GaAlSbBi (No. 156), -0.75% (0001) biaxial strain by DFT-PBE => energy relative to the unstrained cell 1.151 meV/atom, mean in-plane stress, positive in tension -0.753 GPa
LiAlBr4 (No. 65) by PBE+D3(BJ) => formation energy -1.4 eV/atom